First-principles data

gas-phase dissociative ionization e⁻ + ZrMe(OMe) → ZrMe + OCH3⁺ (rearranged) + 2 e⁻ by CCSD(T)//ωB97X-D3(BJ) (remark: not checked against measurements; a ground state's spin is unsure; spin-contaminated) => thermochemical threshold energy at 0 K 12.13 eV
dissociative electron ionisation of an isolated HfFCl3 molecule into HfFCl2⁺, atomic chlorine and 2 outgoing electrons by B2GP-PLYP-D3(BJ)//ωB97X-D3(BJ) (remark: not checked against measurements) => thermochemical threshold energy at 0 K 13.13 eV
gas-phase ion-pair formation e⁻ + HfCl3(StBu) → HfCl2(StBu)⁺ (rearranged) + Cl⁻ + e⁻ by PBE0-D3(BJ)//ωB97X-D3(BJ) (remark: not checked against measurements) => thermochemical threshold energy at 0 K 8.07 eV
O⁻ formation from gaseous VO(NH2) by electron-induced ion-pair dissociation, leaving V(NH2)⁺ by B2GP-PLYP-D3(BJ)//ωB97X-D3(BJ) (remark: not checked against measurements) => thermochemical threshold energy at 0 K 11.58 eV
dissociative (e,2e) reaction of gas-phase RuOCl leading to neutral RuO and the Cl⁺ ion by ωB97M-V//ωB97X-D3(BJ) (remark: not checked against measurements; a ground state's spin is unsure) => thermochemical threshold energy at 0 K 16.64 eV
dissociative electron capture by Hf(OH)2 in the gas phase giving Hf(OH) + OH⁻ by PBE0-D3(BJ)//ωB97X-D3(BJ) (remark: not checked against measurements) => thermochemical threshold energy at 0 K 3.88 eV
gas-phase dissociative electron attachment e⁻ + Ni(CO)2(SMe2) → Ni(CO)2⁻ + Me2S by r²SCAN-D4//ωB97X-D3(BJ) (remark: not checked against measurements; the double hybrid and the other functionals disagree) => thermochemical threshold energy at 0 K 0.58 eV
gas-phase DEA reaction ScHCl2 + e⁻ → ScHCl + Cl⁻ by ωB97M-V//ωB97X-D3(BJ) (remark: not checked against measurements) => thermochemical threshold energy at 0 K 1.58 eV
the gas-phase ion-pair formation e⁻ + B(OiPr)3 → B(OiPr)2⁺ + OiPr⁻ + e⁻ by PBE0-D3(BJ)//ωB97X-D3(BJ) (remark: not checked against measurements) => thermochemical threshold energy at 0 K 9.52 eV
gas-phase ion-pair formation e⁻ + Ga(acac)2 → Ga(acac)⁺ + acac⁻ + e⁻, acac: acetylacetonato by ωB97M-V//ωB97X-D3(BJ) (remark: not checked against measurements) => thermochemical threshold energy at 0 K 7.07 eV
gas-phase dissociative ionization e⁻ + TeMe(SiH3) → TeMe⁺ + SiH3 + 2 e⁻ by PBE0-D3(BJ)//ωB97X-D3(BJ) (remark: not checked against measurements) => thermochemical threshold energy at 0 K 10.91 eV
dissociative electron attachment to gas-phase HSCH2CH2SH yielding CH2SH⁻ + CH2SH, parent molecule: 1,2-ethanedithiol by B2GP-PLYP-D3(BJ)//ωB97X-D3(BJ) (remark: not checked against measurements) => thermochemical threshold energy at 0 K 2.74 eV
reaction RuCl3(OH)(g) + e⁻ → RuCl2(OH)⁻(g) + Cl(g) by ωB97M-V//ωB97X-D3(BJ) (remark: not checked against measurements) => thermochemical threshold energy at 0 K -0.62 eV
gas-phase DEA reaction GeCl3Br + e⁻ → GeCl2Br + Cl⁻ by PBE0-D3(BJ)//ωB97X-D3(BJ) (remark: not checked against measurements) => thermochemical threshold energy at 0 K 0.14 eV
gas-phase electron-impact dissociative ionization Ni(PH3) + e⁻ → PH3⁺ + Ni + 2e⁻ by CCSD(T)//ωB97X-D3(BJ) (remark: not checked against measurements; some of this molecule's thresholds have a large triples correction) => thermochemical threshold energy at 0 K 11.12 eV
gas-phase dissociative electron attachment e⁻ + GaMe3(C2H4) → GaMe2(C2H4)⁻ + CH3 by B2GP-PLYP-D3(BJ)//ωB97X-D3(BJ) (remark: not checked against measurements) => thermochemical threshold energy at 0 K 1.69 eV